According to r2SCAN, an Y–H defect pair (Y_{Ge}–H_{i}) in alpha-quartz germania (charge state 0) has a Bader charge of one O atom 3.2 Å from the defect center of -1.27 e, a Bader charge of one Ge atom 3.2 Å from the defect center of 2.49 e, a Bader charge of one O atom 3.5 Å from the defect center of -1.26 e, a Bader charge of one Ge atom 3.6 Å from the defect center of 2.48 e, a Bader charge of one O atom 3.7 Å from the defect center of -1.26 e and a Bader charge of one O atom 3.9 Å from the defect center of -1.27 e.
At the r2SCAN ΔSCF on r2SCAN+rVV10 geometries level, a C atom (bonded to 3 H and C; one of 3 alike) of intact adsorbed (3-aminopropyl)triethoxysilane on amorphous SiO2 with 4.1 F atoms/nm² (surface coverage 0.69 nm⁻²) (remark: its lab check passed, but had no case like this; one small patch, and a learned potential made the glass; the surface is metastable, as it has a lower form) shows an EB(C 1s) (adsorbate-free surface E_vac = 0, calibrated to one experimental line) of 290.95 eV.
According to r2SCAN, an O atom (bonded to 1 Ga and 3 Zn; 3.68 Å from the defect) at interstitial H (charge +1; as a hydroxyl; nearest metals Zn at 2.4 Å, Zn at 2.5 Å, Zn at 2.5 Å, Zn at 2.6 Å and Zn at 2.8 Å) in a-GaZnO (Ga:Zn = 1:5) (remark: not checked against measurements; a learned potential made the glass; includes a lasting rearrangement of the glass; without the cell's charged background, about 0.2 eV higher per unit of positive charge; with the core hole its sign may differ) has a ΔEB(O 1s, initial state) with respect to the pristine-film O average of -0.11 eV and an initial-state ΔBE(O 1s) vs. the same atom without the defect of -0.06 eV.
At the HSE06 level, a Be–Fe defect pair (Be_{Ga}–Fe_{Ga}) in beta-gallium(III) oxide (charge -1, spin 5/2, on the Ga site with 4 O at a mean 1.84 Å and the Ga site with 6 O at a mean 2.00 Å, about C1 symmetry, nucleus: O with 2 Ga at 1.84 to 1.94 Å and 1 Fe at 1.94 Å, 1.94 Å from the atom with the most spin) shows a smallest-magnitude principal value of the ¹⁷O hyperfine tensor of -8.74 MHz, a ¹⁷O A-tensor eigenvalue of intermediate magnitude of -11.6 MHz, an oxygen-17 hyperfine interaction tensor eigenvalue farthest from zero of -17.8 MHz and a core contribution to the ¹⁷O Fermi contact term of 3.73 MHz.
According to DD-r2SCAN, an Al–vacancy defect pair (Al_{Si}–V_{C}) in zinc-blende silicon carbide (energetically preferred configuration in each charge state) (remark: not checked against measurements) has a (+/0) CTL above the VBM of 2.18 eV, a d(ET − EV)/dp, +1/0 level of -1 meV/GPa and a d(EC − ET)/dp, +1/0 level of -1 meV/GPa.
According to BEEF-vdW on rescaled rev-vdW-DF2 geometries, inward migration of fluorine at the Si/Ti-terminated (210) surface of TiSi (axes b < c < a, the most weakly bound atom of an adsorbed layer of 10.3 F atoms/nm² (10 per cell), with the others left on the surface, from its most stable site up to 2.15 Å deep to that 2.15 to 4.3 Å deep) (remark: not checked against measurements; metastable, as a structure with a displaced host atom lies over 1 eV lower; not the effective barrier, as the route passes a lower minimum that would trap the atom) has an ETS − EIS without zero-point energy of 0.88 eV.
According to r2SCAN, oxygen at the Σ5 (310)[001] symmetric tilt grain boundary in fcc gold (optimal segregation site, A = 0.54 nm² per solute atom) has a d_min(O-Au) at the O solute of 2.16 Å, a net Bader charge of the O solute of -0.86 e and a Voronoi atomic volume of segregated O of 15.0 Å3.
At the G0W0@ωB97X-D3(BJ)//ωB97X-D3(BJ) level, gaseous AlCl2(OEt) (name: dichloro(ethoxo)aluminium) (remark: not checked against measurements) shows a negative of the energy of occupied level 14 relative to vacuum, counted from the highest, degenerate levels grouped of 31.0 eV.
At the rev-vdW-DF2//r2SCAN+rVV10 level, the etch step (*NH)2(*O)Si(OH) + H2O(g) + H2O(g) → (*NH)(*O)Si(OH)2 + *NH2 + H2O(g) (H2O breaking the Si-N back bond, with a second H2O as the proton's relay) on amorphous Si2N2O surface with 1.7 NH2/nm², 3.4 OH/nm² and 3.4 NH/nm² (Si site with initial bond lengths Si-O 1.62, 1.66 Å and Si-N 1.70, 1.73 Å, breaking the 1.73 Å bond, 1.18 nm² cell) (remark: not checked against measurements; one patch of a glass that a learned potential made; one site of one small amorphous model; the surface is metastable, as it has a lower form) shows a combined adsorption energy E_ads of both molecules in the pre-reaction complex (negative if favourable) of -1.39 eV and an overall reaction energy at the best site identified (reactants and products both separated) of -0.85 eV.
According to binary-encounter-Bethe (BEB) theory on G0W0 levels//ωB97X-D3(BJ), gaseous SiH(OEt) (name: ethoxohydridosilicon) (remark: not checked against measurements) has a Maxwellian electron-impact ionization rate coefficient at Te = 2 eV of 4e-16 m³/s, a Maxwellian electron-impact ionization rate coefficient at Te = 3 eV of 2.9e-15 m³/s, a Maxwellian electron-impact ionization rate coefficient at Te = 5 eV of 1.7e-14 m³/s and a Maxwellian electron-impact ionization rate coefficient at Te = 10 eV of 8.3e-14 m³/s.
At the HSE06 on r2SCAN+rVV10 geometries level, strontium-doped ZrO2 in the polar Pca2_1 phase, Sr on 6.25% of cation sites with compensating V_O on 3.12% of O sites ((001) film, -2% biaxial strain, Zr30Sr2O62 SQS cell, homogeneous polarization switching via the tetragonal phase) (remark: not checked against measurements; the tetragonal structure is distorted; the reversed state isn't stable) shows a kinetic barrier to reach the tetragonal polymorph of 24.2 meV per formula unit.
At the r2SCAN on r2SCAN+rVV10 geometries level, a surface N atom (bonded to 2 Si, and to Si of the adsorbate; 0.2 Å below the adsorbate-free surface's top heavy atom) beside reacted SiH2(NEt2)2 (split into C8H21N2Si (on N and Si) and H (on Si)) on β-Si3N4 (0001) surface without adsorbates (surface coverage 0.67 nm⁻²) (remark: the surface is metastable, as it has a lower form; other products may be lower) shows a Bader charge on N in the ground state of -2.31 e and a QTAIM charge of N in the presence of the core hole, including the hole's charge of -1.73 e.
According to r2SCAN, wurtzite GaN with Zn on 8.33% of the cation sites and Si on 8.33% of the cation sites ((0001) film at -2% biaxial strain, one quasi-random Ga40Zn4Si4N48 cell, lowest unconstrained path found for polarization reversal in 48 formula units) (remark: not checked against measurements) has a ferroelectric switching energy barrier of 110.7 meV per formula unit.
At the LDA level, monoclinic (P21/c) ZrO2 with Be on 3.12% of the cation sites and compensating vacancies on 1.56% of the O sites (clamped to the polar phase's (001) plane at 0% biaxial strain, in its own lowest orientation, one quasi-random Zr31BeO63 cell) (remark: not checked against measurements) shows a theoretical energy gap (counting any defect levels) of 3.57 eV.
According to r2SCAN ΔSCF on r2SCAN+rVV10 geometries, a surface Ti atom (bonded to 5 O, and to O of the adsorbate; 1.6 Å below the adsorbate-free surface's top heavy atom) beside the adsorbed product of the step O-Ti(C5Me5)(OMe)2* + H2O → O-Ti(C5Me5)(OH)(OMe)* + MeOH (earlier: Ti(C5Me5)(OMe)3 binds at O-H and loses OMe as MeOH) on hydroxylated (001) face of anatase-phase TiO2 bearing 4.7 terminal OH groups per square nanometer (surface coverage 0.78 nm⁻²) (remark: its lab check passed, but had no case like this; the real surface's full reconstruction is left out; the product may have lower forms; less sure, as electrons probably drifted into a level that the hole pulls down; less sure for a transition metal in a compound) has a ΔBE(Ti 2p3/2) vs. the substrate peak of 0.00 eV and a final-state component of the Ti 2p3/2 CLS (referenced to the substrate line) of 0.02 eV.
According to ωB97M-V/SMD//B3LYP-D4, the aqueous oxidation of the Si-As bond of SiF3-AsH2 (a cluster model of arsenic-doped silicon) by peracetic acid (stepwise oxidative pathway, 1 M etchant, 3 added explicit waters) (remark: this method missed its lab check; the change with temperature is unreliable) has a Gibbs free energy of activation ΔG‡ at 80 °C for the greatest climb from the reactants or any previously reached minimum of 79.2 kJ/mol and a per-bond log10 TST rate (rate in s⁻¹) for 1 M etchant at T = 80 °C of 1.2.
At the HSE06 level, interstitial oxygen near the interface between amorphous HfO2 and the underlying amorphous In3GaZn2O8 (a-HfO2, distance to interface 2 = 0.8 Å, q = 0: bonds to 3 Hf + 1 Zn, q = -2: bonds to 3 Hf + 1 Zn) (remark: one site in one model) shows a total spin moment in charge state -2 of 0.00 μ_B, an O–Hf bond length, the shortest bond of the O atom, in charge state -2 of 2.113 Å and a partial charge of the oxygen atom from intrinsic atomic orbitals, charge state -2 of -0.88 e.
According to r2SCAN+rVV10//rev-vdW-DF2, the elementary reaction Al(CH3)3Cl(ads) + ZrCl3(ads) → Al(CH3)2Cl(ads) + Zr(CH3)Cl3(ads) on the Al-terminated (110) surface of ZrAl3 (D0_23) (remark: the same calculation in rev-vdW-DF2 missed its lab check; the path's real top is probably higher; only an estimate, as no saddle converged) has an Ea relative to separately adsorbed reactants of 0.11 eV.
According to r2SCAN, a Ga atom (bonded to 4 O; 3.79 Å from the defect) at an O vacancy holding two H (charge +2; as one H on metal and a hydroxyl; the missing O was bonded to 2 Ga and 1 Zn; nearest metals Ga at 1.9 Å, Ga at 1.9 Å, Ga at 3.5 Å, Zn at 3.8 Å and Ga at 3.8 Å) in a-GaZnO (Ga:Zn = 1:1) (remark: such values missed their lab check; a learned potential made the glass; includes a lasting rearrangement of the glass) has a ⁷¹Ga quadrupole coupling constant (C_Q) of -14.5 MHz and an asymmetry parameter η of the electric field gradient tensor of 0.68.
According to HSE06 (relaxed in HSE06), interstitial H in amorphous In2O3 (in cells of 150 atoms) (remark: a learned potential made the glass; probably too shallow; leaves out levels buried in the valence band) has a scatter (standard deviation) over sites of the occupied Kohn-Sham level of H, q = -1 of 0.18 eV.
According to PBEsol (partly with r2SCAN force constants) + T-matrix and Boltzmann transport, interstitial Al in BN (F-43m) (charge +1, no free-carrier scattering, 1e20 defects/cm³, 300 K, relaxation-time approximation) (remark: the same calculation in r2SCAN missed its lab check on dopants that give free carriers; the defect's scattering is probably a little low; from a small supercell, whose images affect the defect strongly) has a cut-off frequency below which phonon modes account for 50% of the lattice heat conduction of 9.8 THz and a MFP at the 50% point of the phonon thermal conductivity accumulation function of 68 nm.
According to r2SCAN+rVV10, the reaction Se-Se + HF → Se-F + H-Se of one molecule with one Se-Se bond in amorphous phase of As2Se3 (one bond, 2.35 Å, low-TS site, attacked Se: 1 Se, 1 As, leaving Se: 1 Se, 1 As, at 92° to the bond) (remark: this method missed its lab check on reaction energies; a learned potential made the glass; the attacked bond doesn't fully break) has a ΔG_rxn (25 °C, each gas at 1 bar) of 1.46 eV, a ΔG_rxn (400 °C, each gas at 1 bar) of 1.97 eV and a ΔG_rxn (900 °C, each gas at 1 bar) of 2.62 eV.
At the HISS + one-dimensional multiphonon theory with HSE06 coupling level, an In–vacancy defect pair (In_{Zn}–V_{O}) in B4 zinc oxide (total magnetic moment 0 μB for q = +3 and 1 μB for q = +2, metastable configuration at q = +3) (remark: one charge is never the lowest (negative U); the pair isn't bound at some charges; one vibration describes it poorly; from an extrapolated curve; such values missed their lab check badly, and real capture can be far faster) shows an electron-capture cross section of the +3 charge state at room temperature, direct multiphonon process of 4.1e-14 cm².
According to r2SCAN molecular dynamics, the recoil ejection of Cl from the surface of H-passivated Si(111) (initially one H per top-layer Si) with HCl added at a coverage of 3.5 nm⁻² (kick along the outward normal to the Cl atom, which has 1 Cl-Si bond to the surface and is outermost, 1.15 nm² cell at 0 K, one trajectory after a recoil of 4.271 eV, the departing fragment being the kicked atoms with any ligands that hung on them, less any that have broken away) has an inward force on the departing fragment at 293.94 fs of 1.84 eV/Å.